Calculated properties

Task: estimate the B3LYP-D4/C-PCM result for the intermediate in the aqueous cleavage of the Si-C bond of Si(OH)3-CH2SiH3 (a cluster model of SiC or SiCO) by OH⁻ (3 further explicit waters, etchant at 1 mol/L, associative path; at this point: adduct).
Answer: r(Si–C_leaving) 1.890 Å

Task: estimate the PBEsol on HSE06 geometries result for a vacancy of Si in HfSiO4 (I41/amd) (charge 0, spin 1, about C1 symmetry, nucleus: Hf with 8 O at 1.97 to 2.36 Å, 4.19 Å from the atom with the most spin) (remark: a lower, rearranged state exists; the state is in doubt).
Answer: spin density integrated over the atom's Voronoi cell 0.005 electrons

Task: estimate the transition-state theory on r²SCAN+rVV10 result for tetrakis(dimethylamido)hafnium adsorbed on a full inhibitor layer of bis(dimethylamino)dimethylsilane (bound by SiMe2(NMe2)2 + H* → SiC4H12N* + C2H7N; 1.8 per nm²), less one molecule per cell, on amorphous Al2O3 with 7.2 OH per nm² (1.11 nm² cell, gas at 10 Pa) (remark: not checked against measurements; crowded by its periodic images; one patch of a glass that a learned potential made; the slab has a lower form; with estimated vibrations).
Answer: log10(equilibrium coverage) of the molecularly adsorbed species at 250 °C, as a fraction of sites and with reactions neglected -4.7

Task: estimate the transition-state theory on rev-vdW-DF2//r²SCAN+rVV10 result for the etch step (*O)Si(CH3)3 + H2O(g) → *OH + Si(CH3)3(OH)(g) (H2O breaking the last Si-O back bond) on α-cristobalite SiO2(101) with 4.9 single silanols per nm² (1.63 nm² cell) (remark: r2SCAN+rVV10 missed its lab check on barriers).
Answer: base-10 logarithm of the reaction rate in s⁻¹ per unoccupied site, starting from the gaseous reactant at 1 Torr and 25 °C -16.5, base-10 logarithm of the reaction rate in s⁻¹ per unoccupied site, starting from the gaseous reactant at 1 Torr and 250 °C -9.0, base-10 logarithm of the reaction rate in s⁻¹ per unoccupied site, starting from the gaseous reactant at 1 Torr and 600 °C -4.9, log10(k/s⁻¹) for barrier crossing from the adsorbed state at 25 °C -14.0, log10(k/s⁻¹) for barrier crossing from the adsorbed state at 250 °C -2.8 and log10(k/s⁻¹) for barrier crossing from the adsorbed state at 600 °C 3.2

Q: What does r²SCAN give for Cu_Ga at the As core of the 30° Shockley partial dislocation in GaAs (F-43m) (Burgers vector 1/6⟨112⟩, line along ⟨110⟩, glide plane (111), core structure: glide set, with its core atoms paired along the line, one defect per 16.0 Å of line) (remark: not checked against measurements; includes the potential of a charged line, which depends on the cell)?
A: The core-site defect level (0/-1) above bulk Ev is 0.18 eV and the core-site defect level (-1/-2) above bulk Ev is 0.54 eV.

Task: estimate the LAK on r²SCAN geometries result for a Ga atom (bonded to 4 O at 1.84 to 1.87 Å) in amorphous In-Ga-Zn oxide (In:Ga:Zn = 1:3:6) (defect-free, quenched sample 4) (remark: such values missed their lab check; a learned potential made the glass).
Answer: quadrupole interaction constant C_Q of the ⁷¹Ga nucleus -8.9 MHz

Task: estimate the rev-vdW-DF2 result for the reaction Ir(EtCp)(chd)* → Ir(cyclo[CH2CHCHCHCHCH])(EtCp)* + H* on Ir(211) (chd: 1,3-cyclohexadiene) (remark: this method missed its lab check; DFT didn't follow the whole path).
Answer: Ea from the adsorbed reactant 0.13 eV and energy of the activated complex relative to the reactant in the gas phase -4.84 eV

Task: estimate the transition-state theory on RPBE with PBEsol's prefactor result for a single Ru adatom on one layer of pseudomorphic Ru on Rh(111) (remark: not checked against measurements; functionals disagree on its spin; the added element's arrangement is assumed).
Answer: adatom hop rate per path along the easy diffusion direction at 25 °C 75000 s⁻¹, adatom hop rate per path along the easy diffusion direction at 100 °C 2.6e+06 s⁻¹, adatom hop rate per path along the easy diffusion direction at 250 °C 1.4e+08 s⁻¹ and adatom hop rate per path along the easy diffusion direction at 400 °C 1.3e+09 s⁻¹

Q: What does LAK on r²SCAN geometries give for an O atom (bonded to 1 In and 2 Ga; 2.51 Å from the defect) at interstitial H (charge +1; as a hydroxyl; nearest metals Ga at 2.3 Å, In at 2.5 Å, Ga at 2.5 Å, Zn at 2.6 Å and Ga at 2.7 Å) in amorphous InGaZnO4 (cooled at 270 K/ps) (remark: such values missed their lab check; a learned potential made the glass)?
A: The C_Q (e²qQ/h) of ¹⁷O is 5.01 MHz.

Q: What does B2GP-PLYP-D3(BJ)//ωB97X-D3(BJ) give for the gas-phase dissociative ionization e⁻ + SbOF2 → SbOF + F⁺ + 2 e⁻ (remark: not checked against measurements)?
A: The minimum energy thermochemically required for the reaction at 0 K is 20.17 eV.

Task: estimate the PBEsol + Boltzmann transport with a constant mean free path result for LaRuGe (P4/nmm) (crystal structure from r2SCAN) (remark: not checked against measurements).
Answer: three-axis average of the transverse orbital MR at a field-mean free path product of 100 T nm 0.89 %, three-axis average of the transverse orbital MR at a field-mean free path product of 1000 T nm 28 %, orbital Δρ/ρ (B ∥ I, three-axis average, Bℓ = 100 T nm) 0.70 % and orbital Δρ/ρ (B ∥ I, three-axis average, Bℓ = 1000 T nm) 15 %

Q: What does r²SCAN give for an O vacancy with added H near the interface of amorphous HfO2 on amorphous In2O3 (0.6 Å into the amorphous In2O3 from interface 1) (remark: one site in one model; a lower structure may be missing; the passivant doesn't stay bonded at the defect; includes a wider rearrangement of the stack; not checked against measurements)?
A: The Eb (positive if bound) vs. interstitial H 4.9 Å into amorphous In2O3, EF at the valence band maximum of amorphous In2O3 is -0.48 eV and the Eb (positive if bound) vs. interstitial H 4.9 Å into amorphous In2O3, EF at the conduction band minimum of amorphous In2O3 is -0.48 eV.

Q: What does r²SCAN+SOC give for NiCuSb2 (P-3m1) (crystal structure from r2SCAN)?
A: The ballistic-limit conductance per cross-sectional area, current crossing the (0001) plane is 0.549 ×10¹⁵ S/m², the ballistic-limit conductance per cross-sectional area, current crossing the (10-10) plane is 0.677 ×10¹⁵ S/m², the ballistic-limit conductance per cross-sectional area, current crossing the (11-20) plane is 0.688 ×10¹⁵ S/m² and the ballistic-limit conductance per cross-sectional area, current crossing the (10-11) plane is 0.622 ×10¹⁵ S/m².

Task: estimate the r²SCAN+rVV10 result for a free-standing (001) film of 8 cation layers cut from polar orthorhombic (Pca21) HfO2 (polar axis c, 1×2 cell, with 1 × (O²⁻ added on the positive face and O²⁻ taken off on the negative face) per 52 Å² cell) (remark: not checked against measurements).
Answer: average bond distance in metal layer 1 counting from the positively polarised surface 2.032 Å, average bond distance in metal layer 2 counting from the positively polarised surface 2.124 Å, average bond distance in metal layer 3 counting from the positively polarised surface 2.138 Å, average bond distance in metal layer 4 counting from the positively polarised surface 2.132 Å, average bond distance in metal layer 5 counting from the positively polarised surface 2.132 Å and average bond distance in metal layer 6 counting from the positively polarised surface 2.131 Å

Q: What does DD-PBE0 give for O_i in a-In-Ga-O (In:Ga = 1:2) (site where the 0 charge state forms a peroxide anion, each O coordinated to two Ga, at 1.90 and 2.05 Å for one O and 1.97 and 2.01 Å for the other) (remark: a learned potential made the glass; not checked against measurements, and a related check on crystals missed; one site in one model; includes a lasting rearrangement of the glass)?
A: The Ec − ε(2-/0) is 1.83 eV and the ε(2-/0) − Ev is 2.25 eV.

Q: What does r²SCAN+rVV10+SOC give for an adatom of Bi on free-standing monolayer GaS (remark: its spin or shape changed in this method; such values missed their lab check)?
A: The ε(+/2+) − Ev is -1.02 eV, the Ec − ε(+/2+) is 3.82 eV, the absolute (+2/+1) transition level (vacuum level = 0) is -7.51 eV, the ε(0/+) − Ev is 1.04 eV, the Ec − ε(0/+) is 1.76 eV and the absolute (+1/0) transition level (vacuum level = 0) is -5.45 eV.

Task: estimate the PBEsol result for LuAuSi (P-6m2) (crystal structure from r2SCAN).
Answer: ballistic-limit conductance per cross-sectional area, current crossing the (0001) plane 0.117 ×10¹⁵ S/m², ballistic-limit conductance per cross-sectional area, current crossing the (10-10) plane 0.134 ×10¹⁵ S/m², ballistic-limit conductance per cross-sectional area, current crossing the (11-20) plane 0.134 ×10¹⁵ S/m² and ballistic-limit conductance per cross-sectional area, current crossing the (10-11) plane 0.137 ×10¹⁵ S/m²

Task: estimate the ωB97M-V/SMD//B3LYP-D4 with no outer waters result for [Ba(C3H2O4)(H2O)6] in aqueous solution (distorted dodecahedral, singlet, ligand bound by 2 carboxyl O; ligand, in any protonation state: malonate).
Answer: highest occupied orbital eigenvalue εH -9.611 eV, orbital energy of the possibly diffuse LUMO 0.329 eV, implicit solvation energy -307.3 kJ mol⁻¹ and dipole moment μ 26.25 D

Q: What does ωB97M-V/SMD//B3LYP-D4 give for the aqueous cleavage of the Ti-N bond of Ti(NH2)3-NHTi(NH2)3 (a cluster model of a nitrogen-rich nitride of Ti) by HCl (3 further explicit waters, etchant at 1 mol/L, its parts already together, direct path with no adduct) (remark: this method missed its lab check; the metal has fewer neighbors than in many solids, so may react far more easily than its film; the metal may hold too few waters; ωB97M-V's barriers on metals are below measured ones; forms with a further bridge, which can be much lower, were left out)?
A: The activation free energy at 25 °C (largest rise from the reactants or any earlier minimum) is 57.3 kJ mol⁻¹ and the log10 of the per-bond transition state theory rate in s⁻¹ at 25 °C with 1 M preformed etchant complex is 2.7.

Q: What does r²SCAN+rVV10 give for AlMe2Cl adsorbed on 4H-SiC(0001), with one H on each top Si atom (associative (non-dissociative) adsorption at 1.02 nm⁻²)?
A: The sum of the net atomic Bader charges over the adsorbate is -0.01 e and the adsorbate-induced shift of the vacuum level is 0.28 eV.

Task: estimate the harmonic transition-state theory on r²SCAN+rVV10//rev-vdW-DF2 result for the reaction TiBr2* + H* → TiBr* + HBr* on Al-terminated Al3Ti(110) (remark: the same calculation in rev-vdW-DF2 missed its lab check on barriers).
Answer: log10(kf/s⁻¹) at 200 °C, per site at unit coverages -9.6, log10(kf/s⁻¹) at 300 °C, per site at unit coverages -5.5 and log10(kf/s⁻¹) at 400 °C, per site at unit coverages -2.7

Task: estimate the optB88-vdW//r²SCAN+rVV10 result for (cyclopentadienyl)tris(dimethylamido)hafnium adsorbed on a full inhibitor layer of iodoethane (bound by EtI → C2H4* + I* + ½ H2; 2.5 per nm²) on clean Ru(0001) surface (lateral cell area: 1.57 nm²) (remark: not checked against measurements).
Answer: ΔE_ads for the molecularly adsorbed state (negative = stable) -1.00 eV

Q: What does vdW-DF2 give for GeMe4 adsorbed on bare Cu(111) (associative (non-dissociative) adsorption at 1.14 nm⁻²) (remark: the same calculation in r2SCAN+rVV10 missed its lab check)?
A: The adsorption energy (negative if bound) is -0.36 eV.

Task: estimate the RPBE result for a single Co adatom on uncoated TaC(100) (not reacted with the substrate) (remark: the same calculation in r2SCAN+rVV10 missed its lab check).
Answer: adatom binding energy Eb, free-atom reference (positive = bound) 2.66 eV

Task: estimate the r²SCAN+rVV10 result for Fe adatom on free-standing 1H-phase MoS2 monolayer with three missing S columns about a single ring (remark: this method missed its lab check).
Answer: depth of the deepest binding site below the free-atom energy (positive if bound) 4.73 eV, energy at the top of the pass-through barrier, relative to the atom far from the sheet -3.25 eV, energy relative to bulk Fe at its deepest site 0.16 eV, saddle-point energy for Fe permeation through the sheet, relative to bulk Fe 1.63 eV, energy at the most stable site relative to an adatom on the pristine sheet -2.65 eV and transition-state energy of through-layer migration, adatom on the pristine layer as reference -1.18 eV

Q: What does r²SCAN on r²SCAN+rVV10 geometries give for an F atom (in C2F3O2; bonded to C; one of 3 alike) of reacted CF3COOH (split into C2F3O2 (on Ti) and H (on N)) on clean TiN(100) surface (surface coverage 0.86 nm⁻²) (remark: other products may be lower)?
A: The Bader effective charge of fluorine in the ground state is -0.67 e.

Q: What does transition-state theory on RPBE//r²SCAN+rVV10 give for the reaction H* + H* → H2(g) (recombinative desorption) with one atom from each of two neighbouring top atoms that aren't dimerised (SiH-H and SiH-H) on H-covered Ge(001)-2×1, with its top layer of Si (2.56 nm² slab cell) (remark: r2SCAN+rVV10 missed its lab check on barriers; a lower path may exist)?
A: The decadic logarithm of the kinetic constant for passing over the barrier, k in s⁻¹, at 300 °C is -6.5, the decadic logarithm of the kinetic constant for passing over the barrier, k in s⁻¹, at 400 °C is -3.2 and the decadic logarithm of the kinetic constant for passing over the barrier, k in s⁻¹, at 500 °C is -0.8.

Task: estimate the r²SCAN+rVV10 result for the band of the wag of CH2 bonded to C and N (2 modes per cell) at the reacting site after the step N-H* + Hf(NEtMe)4 → N-Hf(NEtMe)3* + HNEtMe on AlN(10-10) with all Al on-top sites singly occupied by NH2 and all N on-top sites by H (lateral cell size 0.9 nm²) (remark: noisy force constants; the product may have lower forms).
Answer: harmonic wavenumber of the lowest mode in the band 1356 cm-1 and harmonic vibrational frequency of the band's highest mode 1362 cm-1

Q: What does PBE0-D3(BJ)//ωB97X-D3(BJ) give for the gas-phase dissociative ionization e⁻ + Si(O)H → SiH + O⁺ + 2 e⁻ (remark: not checked against measurements)?
A: The minimum energy thermochemically required for the reaction at 0 K is 19.73 eV.

Task: estimate the r²SCAN result for zinc blende GaN co-doped with 16.7% Ca and 16.7% Si on the cation sites (stress-free, Ga32Ca8Si8N48 SQS supercell, one configuration) (remark: not checked against measurements).
Answer: cell length a 4.560 Å

Task: estimate the HSE06 result for a hydrogen dopant on an arsenic site in cubic BAs.
Answer: emission bandwidth at room temperature for hole capture by a center of charge -1 0.21 eV

Task: estimate the r²SCAN+rVV10 result for Sr/h-BN free-standing monolayer with a pentagon-heptagon grain boundary, tilt angle 21.8°, homoelemental B-B bonds (one Sr atom) (transition state for permeation through the layer).
Answer: vertical displacement from the sheet midplane, upward positive 0.16 Å, Bader charge on the Sr atom 1.45 e, Hirshfeld moment on Sr 0.11 μ_B, net spin moment 0 μ_B, shortest Sr–N distance d_min 2.20 Å and shortest Sr–B distance d_min 2.38 Å